DFT results

rev-vdW-DF2//r2SCAN+rVV10 predicts that the reaction [C7H17NO2Si]H* + HfCl4 → [C7H17NO2Si]HfCl3* + HCl at a full inhibitor layer of (3-aminopropyl)triethoxysilane (bound by APTES + H* → SiC7H18NO2* + C2H6O; 1.4 per nm²), less one molecule per cell, on amorphous SiO2 with 4.1 OH per 100 Å² of surface (1.45 nm² cell) (remark: not checked against measurements; one patch of a glass that a learned potential made; the slab has a lower form) has an adsorbed-product state energy with respect to the isolated reactants of 0.78 eV and a reaction energy including product desorption, relative to the separated reactants of 0.78 eV.
RPBE//r2SCAN+rVV10 predicts that the etch step Cl2(g) → 2 Cl (each on 3 Co) (Cl2 breaking its Cl-Cl bond) on pristine Co(0001) surface (0.84 nm² cell) (remark: not checked against measurements) has a reaction energy relative to the separated reactants of -3.69 eV.
r2SCAN+rVV10 predicts that the reaction 2 P (top layer) → P2(g) + a dimer vacancy (desorption of a group V dimer) at the two atoms of one dimer (bare P and bare P) on clean Ge(001)-(2×1) (2.56 nm² cell) (remark: not checked against measurements) has an energy change of reaction, final state = separated products of 4.29 eV.
RPBE//rev-vdW-DF2 gives the reaction star-C4* → CCC* + C* on Si-terminated C54-TiSi2(111) (star-C4: three bare carbon atoms around a fourth) (remark: not checked against measurements; the surface itself rearranges) an energy of reaction with all species adsorbed separately of -0.01 eV.
r2SCAN+rVV10//rev-vdW-DF2 predicts that the reaction Mo(NH3)F2* → Mo(NH2)(HF)F* on Mo/N-terminated β-Mo2N(001) (remark: this method puts whole depositions too far uphill) has an energy of reaction with all species adsorbed separately of 1.01 eV.
RPBE//rev-vdW-DF2 gives the surface reaction Mo(OH)* + H* = Mo* + H2O* on the (110) facet of Mo (remark: this method puts whole depositions too far uphill) an energy of reaction with all species adsorbed separately of 0.92 eV.
rev-vdW-DF2//r2SCAN+rVV10 gives the reaction [C2H3O2]* + WCl5 → Cl* + [C2H3O2]WCl4* at a full inhibitor layer of acetic acid (bound by AcOH → C2H3O2* + ½ H2; 5.6 per nm²) on bare TiN(100) (1.78 nm² cell) (remark: not checked against measurements; in the adsorbed product the ligand only bridges to the surface) an adsorbed-product state energy with respect to the isolated reactants of -0.40 eV.
rev-vdW-DF2 predicts that the reaction CH3N(C)CH2* → CH3N(C)CH* + H* on Ru(0001) (remark: not checked against measurements) has an energy of reaction with all species adsorbed separately of -0.03 eV.
HSE06-D3(BJ)//r2SCAN+rVV10 gives the reaction O-H* + HfCp(NMe2)3 → O-Hf(NMe2)3* + CpH (HfCp(NMe2)3 = (cyclopentadienyl)tris(dimethylamido)hafnium) on hydroxylated m-ZrO2(-111) with 4.5 bridging OH/nm² (1.33 nm² cell) (remark: not checked against measurements; other bonds change too) an adsorbed-product state energy with respect to the isolated reactants of -3.38 eV, a reaction energy including product desorption, relative to the separated reactants of -2.70 eV and a desorption energy of the gaseous by-product of 0.69 eV.
optB88-vdW//r2SCAN+rVV10 predicts that the reaction MoO2Br2 → MoO2Br* + Br* on amorphous Ta2O5 with 4.7 OH per 100 Å² of surface (1.27 nm² cell) (remark: not checked against measurements; one patch of a glass that a learned potential made; other bonds change too; the slab has a lower form) has a reaction energy to the adsorbed products relative to the separated reactants (annealed surface) of -2.02 eV.
r2SCAN+rVV10 gives the reaction O-H* + O-TiCl3* → (O)2TiCl2* + HCl (later ligand exchange; following O-H* + TiCl4 → O-TiCl3* + HCl; the grafted Ti is bonded to one O and two OH of the surface) on hydroxyl-terminated α-Al2O3(0001), 15.3 bridging OH per nm² (1.37 nm² cell) (remark: not checked against measurements) an energy change of reaction, final state = separated products of 1.38 eV, a pre-desorption reaction energy (to adsorbed products) of 0.80 eV and a desorption energy of the gaseous product of 0.58 eV.
optB88-vdW//rev-vdW-DF2 gives the reaction Ir(C2H4)2(Cp)* → Ir(C2H4)2* + (Cp)* on Al/Ir-terminated IrAl(110) (remark: this method puts whole depositions too far uphill) an energy of reaction with all species adsorbed separately of -1.89 eV.